Simulation summary

Within DFT (r2SCAN), substitutional tungsten (W_In) near the interface in an amorphous HfO2-on-In3GaZn2O8 stack, both layers amorphous (0.7 Å into the amorphous In3GaZn2O8 from interface 2, at a site bonded to 6 O) (remark: one site in one model; one charge is only metastable; the glass itself may hold the carrier; not converged with the cell's size) is found to have a Fermi level above the amorphous In3GaZn2O8 VBM at which charge states +2 and +1 have equal formation energy of 1.41 eV.
Within HISS, substitutional nitrogen (N_O) near the interface in an amorphous Al2O3-on-In3GaZn2O8 stack, both layers amorphous (6.9 Å into the amorphous In3GaZn2O8 from interface 1, at a site bonded to 1 Ga + 1 In + 2 Zn) (remark: one site in one model; includes a wider rearrangement of the stack; not converged with the cell's size; the same calculation in HSE06 missed its lab check) is found to have a Fermi level above the amorphous In3GaZn2O8 VBM at which charge states +5 and +3 have equal formation energy of 2.04 eV.